We ran HISS on B at an interstitial site (Bᵢ) in monoclinic HfO₂ (net magnetization 0 μB (q = -1), 1 μB (q = -2)) (remark: one charge is never the lowest (negative U); the host also self-traps holes; such values missed their lab check) and found that its Eem^vert (h⁺ capture, initial q = -2) is 4.19 eV.